DFT results

Within DFT (r2SCAN), an O atom (neighbours Zn at 1.89 Å (which has 4 O), In at 2.04 Å (4 O), In at 2.20 Å (6 O)) in non-crystalline In–Ga–Zn oxide with [In]:[Ga]:[Zn] = 2:3:1 (undefected host, quenched structure no. 3) (remark: not checked against measurements; a learned potential made the glass) is found to have an O 1s binding energy shift without final-state effects, relative to the O average in the defect-free film of -0.56 eV.